Simulation summary

According to r2SCAN+rVV10, W2Te3Se (Pm) has a bulk modulus of 41 GPa. According to r2SCAN+U, Mn2(SO4)(OH)2 (C2/c) has a bulk over shear modulus of 2.40, a longitudinal sound speed of 6.03 km/s, a transverse sound speed of 3.12 km/s, a mean sound speed of 3.50 km/s, a Debye temperature of 473 K and a minimum lattice thermal conductivity of 1.4 W/(m K). According to r2SCAN, MnScSe₃ (C2/m) has a mean Bader basin volume (Mn) of 11.5 Å³, a mean Bader basin volume (Sc) of 10.8 Å³ and a mean Bader basin volume (Se) of 31.0 Å³. At the r2SCAN level, B2 CuBe shows a mean Bader charge (Cu) of -1.43 e and a mean Bader charge (Be) of 1.43 e. At the r2SCAN level, BaPb (Cmcm) shows a mean Bader charge (Ba) of 1.18 e and a mean Bader charge (Pb) of -1.18 e. At the r2SCAN level, CoZr₂S₄ (Cm) shows an electron density of states mass of 0.54 m_e, an effective density of conduction states at 300 K of 1e+19 per cm³, a distance to the next conduction band of its spin of 0.33 eV, a distance to the conduction bottom of the other spin of 0.13 eV, a hole mass of 2.1 m_e and a hole density of states mass of 2.8 m_e. According to r2SCAN, BaPtS₃ (P6₃/mmc) (remark: elastically unstable) has a density of 5.97 g/cm³. According to r2SCAN, Pt₂AuTe₃ (P3̄m1) (remark: metallic, and in good metals electrons carry most of the heat) has a bulk over shear modulus of 3.27, a longitudinal sound speed of 2.89 km/s, a transverse sound speed of 1.35 km/s, a mean sound speed of 1.52 km/s, a Debye temperature of 157 K and a minimum lattice thermal conductivity of 0.38 W/(m K).